DFT results

| compound | symmetry | system | method | remark | result |
|---|---|---|---|---|---|
| tetragonal CuAl2 | I4/mcm | freestanding 0.75 nm thick membrane with (101) surface orientation, made, 12-atomic-layer slab, both surfaces Al-terminated, unrelaxed spacing of 0.34 Å to the subsurface Cu layer, ordered F adlayer (4.3 atoms/nm²) on the top surface, T = 300 K, transport along [1-1-1] | DFT-r2SCAN | not checked against measurements | ballistic conductance per unit width for a Fermi level shift of -0.2 eV 4.72 G₀/nm; ballistic conductance per unit width for a Fermi level shift of -0.1 eV 5.23 G₀/nm; ballistic conductance per unit width for a Fermi level shift of +0.1 eV 4.75 G₀/nm; ballistic conductance per unit width for a Fermi level shift of +0.2 eV 4.15 G₀/nm |
| cubic TaN | Fm-3m | freestanding 2.92 nm thick membrane with (111) surface orientation, made, thickness 23 atomic layers, two Ta-terminated surfaces, T = 300 K, I ∥ [1-21] | RPBE on rescaled r²SCAN geometries | not checked against measurements | ballistic conductance per unit width 34.4 G₀/nm; ballistic conductance per unit area 0.904 ×10¹⁵ S/m²; ballistic conductance per area normalized to the bulk value 0.557; (σ/τ)/(σ/τ)_bulk at equal constant τ 0.386 |
| cubic OsSi | Pm-3m | freestanding 1.78 nm thick membrane with (111) surface orientation, made, thickness 21 atomic layers, two Si-terminated surfaces, T = 300 K, I ∥ [10-1] | PBEsol + non-self-consistent spin-orbit coupling on rescaled r²SCAN geometries | not checked against measurements | ballistic conductance per unit width for a Fermi level shift of -0.2 eV 11.4 G₀/nm; ballistic conductance per unit width for a Fermi level shift of -0.1 eV 10.3 G₀/nm; ballistic conductance per unit width for a Fermi level shift of +0.1 eV 6.84 G₀/nm; ballistic conductance per unit width for a Fermi level shift of +0.2 eV 7.13 G₀/nm |
| tetragonal NbP | I41md | freestanding 0.67 nm thick membrane with (100) surface orientation, made, slab of 4 atomic layers, ordered N adlayer (2.6 atoms/nm²) on the top surface, 300 K, transport along [010] | PBEsol + non-self-consistent spin-orbit coupling on rescaled r²SCAN geometries | not checked against measurements; functionals differ widely on its moments | ballistic conductance per unit width for a Fermi level shift of -0.2 eV 3.65 G₀/nm; ballistic conductance per unit width for a Fermi level shift of -0.1 eV 3.70 G₀/nm; ballistic conductance per unit width for a Fermi level shift of +0.1 eV 2.91 G₀/nm; ballistic conductance per unit width for a Fermi level shift of +0.2 eV 2.89 G₀/nm |